Computed values

| Formula | Space group | System | Functional | Remark | Result |
|---|---|---|---|---|---|
| Ru-doped Ir(111)/bcc Ta(110) coincidence interface | - | one solute atom per 0.77 nm², matched at 6:5 surface cells, rotated by 19.5°, Ta strained by 0.8% and -1.3% | GGA-PBEsol | the same calculation in r2SCAN missed its lab check; an idealized interface, with no sites tried inside the Ta; the conductor would break within itself first | ΔW_sep per solute atom (Rice-Wang), solute on the Ta fracture surface, negative for embrittlement 0.25 eV |
| a-SrTiO3 | - | reaction Ti-O + H2 → Ti-H + H-O of one molecule with one Ti-O bond, at one 1.79 Å bond picked for a low transition state, with the attacked Ti bonded to 5 O, and the leaving O to 1 Ti and 3 Sr at angles of 108°, 119° and 131° to the bond | r2SCAN+rVV10 | barely checked against measurements; a learned potential made the glass; other bonds change too; probably about 0.2 eV too low, to judge by coupled cluster on molecules; the search is unsure in glasses with a metal; reducing the cations instead may be far more favourable; includes the molecule's move from another atom, where it may react more easily; the attacked bond doesn't fully break | E_act with respect to the molecule's most favorable state next to the bond 0.42 eV |
| rutile-type GeO2(110) slab with 8.4 HBr per nm² adsorbed on its originally bare surface | - | 1.07 nm² cell | r2SCAN+rVV10 | a rebuilt layer, which a real surface needn't reach; sensitive to the slab's thickness | back-bond scission count per cell 15 |
| α-Al2O3(0001) bearing 15.3 bridging OH per nm² (hydroxylated) | - | reaction O-Si(OEt)3* + H2O → O-Si(OH)(OEt)2* + EtOH (co-reactant's ligand exchange; following O-H* + Si(OEt)4 → O-Si(OEt)3* + EtOH; the grafted Si is bonded to one O of the surface), 1.37 nm² cell | r2SCAN+rVV10 | charges from the smooth valence density | atoms-in-molecules (Bader) charge on the reacting silicon in the activated complex 3.23 e |
| rhodium silicide (RhSi) | Pnma | vacancy-mediated migration of Pt, on Si's site, paired with a vacancy of Si, axes b < a < c, rich limits set by the pure elements or spontaneous vacancies, ignoring other compounds | PBEsol on r2SCAN geometries | the same calculation in r2SCAN missed its lab check; an upper bound; diffusion in real samples may be far faster | activation energy for diffusion including vacancy formation in the rhodium-rich limit 1.75 eV; activation energy for diffusion including vacancy formation in the silicon-rich limit 3.52 eV |
| gas-phase ligand exchange ScCp3 + AlCl3 → ScCp2Cl + AlCpCl2 | - | - | ωB97X-D3(BJ) | - | reaction entropy ΔS_r (298 K, 1 bar) 52.1 J/(mol K); ΔZPE of reaction -0.6 kJ/mol |
| elementary step HCOOH(ad) → HCOO(ad) + H(ad) on acac-modified Ir(111) (ligand density 1.9 nm⁻²) | - | 1.61 nm² cell, acac: acetylacetonate | optB88-vdW//rev-vdW-DF2 | the same calculation in rev-vdW-DF2 missed its lab check on clean surfaces' barriers; the clean surface's cell may differ in width | change in transition-state energy from the clean surface, with both energies relative to the gas -0.09 eV |
| pristine Ru(0001) | - | band of the antisymmetric deformation of CH3 bonded to Si (mixed with the antisymmetric deformation of CH3 bonded to Ru and Si; 2 modes per cell) at the reacting site after the step SiHMe3 → SiMe3* + H*, 1.0 nm² cell | rev-vdW-DF2 | such values missed their lab check in r2SCAN+rVV10; the product may have lower forms | intensity-weighted band centre (harmonic) 1400 1/cm |
| aqueous-phase scission of the scandium–nitrogen bond in Sc(OH)2(H2O)-NHSc(OH)2(H2O) (a molecular model for ScN) by HF | - | 3 further explicit waters, etchant at 1 mol/L, a path on which the metal first binds the new group | LC-ωPBE-D3(BJ)/SMD//B3LYP-D4 | this method missed its lab check; includes the metal's uptake of water; the metal may hold too few waters; forms with a further bridge, which can be much lower, were left out | Gibbs free energy change at 25 °C from the separated reactants to transition state 1 (Sc-F bond-forming step) -54.2 kJ/mol; relative Gibbs energy of TS2 (Sc-N cleavage and H transfer, 25 °C, separated reactants = 0) -58.2 kJ/mol; G_rel of the product complex (25 °C, reference: infinitely separated reactants) -172.2 kJ/mol |
| monoclinic zirconia | P21/c | La_Zr-V_O pair, charge +1, on the O site with 3 Zr at 2.05 to 2.16 Å | r2SCAN meta-GGA | such values missed their lab check | initial-state shift in O 1s core-electron binding energy (ΔCEBE) from its perfect-crystal value, for a single atom 2.3 Å from the defect center 0.09 eV; oxygen 1s initial-state core-level shift (CLS) in binding energy with respect to the pristine crystal, for the one atom with the lower value among 2 inequivalent types 2.5 Å from the center of the defect -0.18 eV; O 1s BE shift vs. defect-free bulk in the initial-state approximation (single atom 2.5 Å from the defect centre, higher-valued of 2 environments at this distance) 0.55 eV; O 1s binding-energy shift from the defect-free crystal in the initial-state approximation (average of 2 atoms 2.6 Å from the defect center) 0.01 eV; oxygen 1s initial-state core-level shift (CLS) in binding energy with respect to the pristine crystal, for the one atom with the lower value among 2 inequivalent types 3.0 Å from the center of the defect 0.25 eV; O 1s BE shift vs. defect-free bulk in the initial-state approximation (single atom 3.0 Å from the defect centre, higher-valued of 2 environments at this distance) 0.42 eV |
| 4H-SiC (P63mc) with Pb on 6.25% of the C sites (3.0×10²¹ cm⁻³) | - | periodic array of neutral dopants, site beside 4 Si (hexagonal), at the undoped r2SCAN lattice, site symmetry 3m, no spin-orbit coupling | r2SCAN meta-GGA | not checked against measurements; the structure may be peculiar to so small a cell; another form is close in energy, and other methods may prefer it; the doped cell is a semimetal | calculated mean energy of the second-lowest Pb p level in the gap (above the valence band edge) 2.72 eV; calculated bottom of the second-lowest Pb p level in the gap (above the valence band edge) 2.47 eV; calculated top of the second-lowest Pb p level in the gap (above the valence band edge) 3.29 eV; filling of the second-lowest Pb p level in the gap 13 %; share on Pb of the second-lowest Pb p level in the gap 36 % |
| B-doped Σ9 (114)[1-10] symmetric tilt grain boundary in fcc Rh | - | interstitial, 0.82 solute atoms per nm² | PBEsol + Landauer transport | the same calculation in r2SCAN missed its lab check on pure metals' clean boundaries; may not be converged | increase in resistance-area product over the clean boundary 0.020 fΩ m²; specific resistance (resistance × area) 0.439 fΩ m²; mean probability of electron backscattering at the interface 50.8 %; G/A (Landauer) 1.158 ×10¹⁵ S/m² |
| near-interface V_O, amorphous HfO2 on 1L WSe2 | - | 4.6 Å into the amorphous HfO2 from interface 1, at a site bonded to 4 Hf, Fermi level at the VBM of monolayer WSe2, against O2 molecules | HSE06+D3(BJ) | one site in one model; a lower structure may be missing; not checked against measurements | defect formation energy in charge state +2 2.80 eV |
| F⁻ attack on a Si(GeH3)(OH)2-GeH3 cluster representing SiGe with Si–Ge bond rupture in aqueous medium | - | 1 further explicit water, etchant at 1 mol/L, associative path | ωB97M-V/SMD//B3LYP-D4 | this method missed its lab check; with so few waters the barrier may be far off; ωB97M-V's barriers for Ge and SiGe are far above those from measured etch rates | ΔG‡ component at 25 °C from the electronic energy in vacuum 22.2 kJ/mol; continuum solvation contribution to ΔG‡ at 25 °C -3.2 kJ/mol; contribution of the zero-point energy change to the free energy of activation at 25 °C -0.9 kJ/mol; thermal enthalpy contribution to the Gibbs free energy of activation at 25 °C -0.2 kJ/mol; entropic contribution (−TΔS‡) to the Gibbs free energy of activation at 25 °C 1.2 kJ/mol |
| amorphous ternary oxide containing indium and zinc in a mole ratio of 5 to 1 | - | In atom (bonded to 5 O; to 6 O without the defect; 2.29 Å from the defect) at an O vacancy (charge +2; the missing O was bonded to 3 In; nearest metals In at 2.3 Å, In at 2.4 Å, In at 2.4 Å, In at 3.2 Å and In at 3.5 Å) | r2SCAN meta-GGA | not checked against measurements; a learned potential made the glass; without the cell's charged background, about 0.2 eV higher per unit of positive charge; with the core hole its sign may differ | initial-state In 1s core-level binding energy shift relative to the In average in the defect-free film 0.20 eV; initial-state In 1s core-level shift (CLS) from the same atom's binding energy in the pristine structure 0.56 eV |
| isolated Zn adatom at the A-type step (square microfacet) of Au(111) | - | - | GGA-PBEsol | the same calculation in r2SCAN+rVV10 missed its lab check on metal adatoms | E_ads at the step foot (vs. free atom, negative = bound) -2.082 eV |
| α-cristobalite SiO2(101) with 4.9 OCH3 per nm² | - | etch step (*O)3Si(OCH3) + H2O(g) → (*O)3Si(OH) + CH3OH(g) (H2O replacing OCH3), 1.63 nm² cell | HSE06-D3(BJ)//r2SCAN+rVV10 | not checked against measurements | E_ads = E(surface + reactant) − E(surface) − E(reactant) -0.42 eV; overall reaction energy (isolated reactants to isolated products) 0.17 eV; net energy change from separated reactants to separated products at the best site located 0.08 eV; energy of the adsorbed products relative to the separated reactants -0.22 eV; energy required to desorb the volatile reaction product 0.38 eV |
| Ge(111) with one H on each top Ge atom | - | etch step I2(g) → I (on its neighbour I) + I (on the site's own Ge), with the surface's Ge-I parted (the first reaction of I2 near the Ge-Ge back bond of (*Ge)GeI3; once the site has reacted with 2 HI), 1.25 nm² cell | rev-vdW-DF2//r2SCAN+rVV10 | not checked against measurements | E_ads of the reactant prior to reaction (more negative = stronger binding) -0.70 eV; ΔE_rxn (separated reactants → product) -0.68 eV |
| amorphous In-Ga-Zn oxide (In:Ga:Zn = 1:1:2) | - | O atom (bonded to 1 Ga and 3 Zn; 3.55 Å from the defect) at an O vacancy holding one H (charge -1; as H on metal; the missing O was bonded to 1 Ga and 2 Zn; nearest metals Zn at 1.6 Å, Ga at 1.7 Å, Zn at 2.1 Å, Zn at 3.2 Å and Ga at 3.3 Å) | HSE06 on r2SCAN geometries | such values missed their lab check; a learned potential made the glass; it may ionize in a larger cell; metals trap two of the electrons, and in HSE06 such forms are almost never as stable as charge +1 | ¹⁷O C_Q 1.93 MHz |
| the reaction MoCp2* → Mo(Cp)* + (Cp)* on Mo(111) | - | - | harmonic transition-state theory on RPBE//rev-vdW-DF2 | an adsorbate's ring lies on the surface, and has nearly left its metal | log10 of the forward rate coefficient in s⁻¹ at 200 °C 7.6; log10 of the forward rate coefficient in s⁻¹ at 300 °C 8.6; log10 of the forward rate coefficient in s⁻¹ at 400 °C 9.2 |
| the aqueous cleavage of the Si-O bond of Si(OH)2F-OSiH3 (a cluster model of SiO2) by H3PO4 with H3O⁺ | - | 3 further explicit waters, etchant at 1 mol/L, its parts already together, an alternative to the lowest path found, associative path | ωB97M-V/C-PCM//B3LYP-D4 | this method missed its lab check | activation free energy at 25 °C (largest rise from the reactants or any earlier minimum) 92.0 kJ/mol |
| regular Si-Si bond with added 2 H near the interface of SiO2 on relaxed Si0.25Ge0.75(001) | - | 0.7 Å into the Si0.25Ge0.75 from interface 2 | HSE06 hybrid DFT | one site in one model | integrated spin density in charge state 0 0.00 μB |
| 3C-SiC | F-43m | Mg on Si's site, net spin 3 μB at charge +1 and 2 μB at charge 0 | HSE06 hybrid DFT | such barriers missed their lab check, and real ones can be far lower | non-radiative electron-capture barrier by Marcus theory, starting from charge state +1 1.54 eV; non-radiative hole-capture barrier by Marcus theory, starting from charge state 0 0.02 eV |
| monoclinic gallium oxide | - | Fe_Ga-Si_Ga pair, in its lowest form at each charge | DD-r2SCAN | its two charges lie on unlike sites or axes; not checked against measurements | ε(0/+) − E_v 4.21 eV; pressure derivative of the (+1/0) level position above the valence-band maximum 18 meV/GPa; d[E_C − ε(+1/0)]/dP 27 meV/GPa |